First-principles data

crystal  symmetry  case  method  remark  result
TlAsO2(100) surface  Pbcm  -  r²SCAN  -  surface energy 0.10 J/m²
Zn5Y2Si(112) surface  Cmcm  -  r2SCAN+rVV10  -  surface energy 1.60 J/m²
Ga2TiO5  Pnnm  -  r²SCAN  -  energy of formation -2.46 eV per atom
Bi2Au2Cs  P2_1/m  V_Bi[0] defect, Bi-rich  r2SCAN+rVV10  -  defect formation energy 0.76 eV
SrAg2GeS4  I222  -  r2SCAN+rVV10  -  energy of formation -0.89 eV per atom
AlSc3N2  P6_3/mmc  -  HSE06 (on a learned potential's structures, which DFT didn't relax again where its forces were small, with any size correction from that potential's own relaxations, and in HSE06's lattice)  -  migration barrier for interstitial Cu along the easiest path, by HSE06 0.566 eV
pyrochlore Ti2Sm2O7  -  -  HSE06  without spin-orbit coupling  complexity factor of the electrons in HSE06 1.6; electron mass in HSE06, in the lightest direction 1.12 mₑ; electron mass in HSE06, in the heaviest direction 1.12 mₑ; least vertical distance from the electrons' band to the next, near its edge, in HSE06 0.00 eV; assured complexity factor of the electrons in HSE06 1.6; assured density-of-states mass of the electrons in HSE06 1.57 mₑ
AlIn4AgSe8(121) surface  P2  -  r2SCAN+rVV10  may be polar  surface energy 0.50 J/m²
β-LuBO3  -  compare: structure  LDA against the same structure relaxed again  -  energy in LDA above the lower structure in its try's report 68 meV per atom
NiZnSi2O6  C2/c  -  HSE06  -  calculated least direct gap 5.30 eV
HgLi2SiSe4  I-42m  -  r2SCAN+rVV10  -  bulk modulus 40 GPa
InSiSe3  R-3  -  r2SCAN+rVV10  -  shear modulus 19 GPa; Young's modulus 47 GPa
AuZn2BS4  I-42m  -  HSE06  -  volume 17.9 Å³ per atom
Ti5ZrN6  C2/m  -  r²SCAN  -  density 5.77 g/cm³; energy above competing phases 39 meV/atom; cohesive energy 6.73 eV/atom; states at Fermi level 0.42 per eV per atom
Hf3Se2(001) surface  I4/mmm  -  r2SCAN+rVV10  -  work function 3.98 eV
Pt2PrSi(011) surface  Pnma  -  r²SCAN  -  work function 2.62 eV
GdHgCd2  Cmcm  -  r²SCAN  -  volume 23.6 Å³ per atom
Cu2GeSe2S  Cc  temperature: 300, doping: 20  a constant relaxation time in r2SCAN with spin-orbit coupling  -  Seebeck coefficient with 10²⁰ electrons per cm³ at 300 K from the bands alone -82 μV/K; Seebeck coefficient with 10²⁰ holes per cm³ at 300 K from the bands alone 147 μV/K
zircon-type VSmO4  -  -  r²SCAN  -  binding energy of a hydrogen-like donor 216.6 meV; orbital radius of a hydrogen-like donor 3.4 Å; static permittivity that screens a point charge 10.5
Mo3C2  R-3c  -  r²SCAN  -  shear modulus 105 GPa; Young's modulus 283 GPa
Rb2TeS  Pnma  -  r2SCAN+rVV10  -  elongation of the equilibrium shape 1.26; flatness of the equilibrium shape 1.088; share of the equilibrium shape on its main form of face 45 %; mean surface energy of the equilibrium shape 0.29 J/m²; formation energy of a 5 nm particle -0.992 eV per atom; sphericity of the equilibrium shape 0.92
MoBe12  I4/mmm  -  RPBE  −0.81 eV and −0.99 eV on other faces  adsorption energy of H by RPBE -0.63 eV
NaInTe2  I4/mcm  -  an optimally tuned hybrid (PBE-based, with a spin-orbit correction)  -  calculated excess of the least direct gap over the band gap, by the optimally tuned hybrid 0.30 eV
Mo5Ta  C2/m  -  PBEsol  -  shear modulus 120 GPa; Young's modulus 315 GPa